Compound; Space group; Theory; Remark; Top optical phonon [cm-1]
B2 MgAg; Pm-3m; vdW-DF-C09; without LO-TO splitting; 232
trigonal CdZnSSe; P3m1; DFT-r2SCAN; without LO-TO splitting; 280